{"formula": "H1 Ir1 S2", "sg": "Pmn2_1, orthorhombic", "xc": "rev-vdW-DF2", "formation enthalpy [eV/atom]": -0.34}
{"formula": "Al4 As1 Au3 Ba2", "sg": "P-4m2, tetragonal", "xc": "PBEsol", "elastic stiffness c33 [GPa]": 101.6, "elastic stiffness c44 [GPa]": 31.10, "isotropic Poisson ratio (VRH)": 0.332, "v_L (polycrystal) [km/s]": 3.747, "polycrystalline transverse sound velocity [km/s]": 1.879, "elastic-constant Debye temperature T_D [K]": 223.6}
{"formula": "Cs1 F6 La1 Pb1", "sg": "P321, trigonal", "case": "ordered, space group P3, 40% unlike pairs", "xc": "CAM-B3LYP", "remark": "doubtful: it includes the strain energy of another functional's geometry", "energy relative to the P3 ordering with 60% unlike pairs [meV atom⁻¹]": 5.282}
{"formula": "TiTaIrNi5", "sg": "Pmm2", "case": "-1% biaxial strain in the (010) plane", "xc": "HSE06", "computed energy gap [eV]": 0.00}
{"formula": "Al1 C1 Mo1 Nb1", "sg": "P-3m1, trigonal", "xc": "PBEsol", "remark": "without LO-TO splitting", "highest phonon wavenumber at q = 0 (without LO–TO splitting) [cm⁻¹]": 662}
{"formula": "Nb1 Se1 Te3 W1", "sg": "P3m1, trigonal", "xc": "r²SCAN+rVV10", "DOS within ~0.4 eV of E_F [states/eV per atom]": 0.461}
{"formula": "Lu3 Ni2 Pd1", "sg": "P4/mmm, tetragonal", "case": "in the Sc3PdNi2 lattice", "xc": "LDA (VWN)", "DOS within ~0.2 eV of E_F [states/eV per atom]": 0.540}
{"formula": "Fe3Pt2PdNi2", "sg": "Pmmm", "xc": "PBEsol", "total magnetic moment per atom [Bohr magnetons per atom]": 1.38}
{"formula": "WSn3S2Se6", "sg": "P3m1", "xc": "SevenNet-0 (machine-learned potential)", "remark": "doubtful: it includes the strain energy of another functional's geometry", "formation enthalpy [eV/atom]": -0.33}
{"formula": "Ag2 Al1 Cu2 Ga2 In1 Se4 Te4", "sg": "C2, monoclinic", "case": "(100) in-plane biaxial strain of +2%", "xc": "PBEsol", "strain-induced change in total energy [meV atom⁻¹]": 5.921, "half-trace of the in-plane stress tensor (compression negative) [GPa]": 1.841}
{"formula": "Ge2 La1 Ru1", "sg": "P2_1/m, monoclinic", "xc": "PBEsol", "formation enthalpy [eV/atom]": -0.72}
{"formula": "ordered YP0.2As0.8", "sg": "Immm, orthorhombic", "case": "(001) in-plane biaxial strain of +2.4%", "xc": "r²SCAN", "lattice constant a [angstrom]": 4.196, "unit-cell parameter b [angstrom]": 5.936, "c-axis lattice parameter [angstrom]": 20.22, "mass density [g/cm³]": 5.112, "mean nearest-neighbour (NN) spacing [angstrom]": 2.905, "minimum first-shell distance around P [angstrom]": 2.878}